Simulation summary

When LiScPdGe in F-43m is calculated with r2SCAN meta-GGA, the a-axis lattice constant is 6.255 Å, the calculated density is 6.269 g/cm^3, the average nearest-neighbour interatomic distance is 2.708 Å and the smallest interatomic separation is 2.708 Å.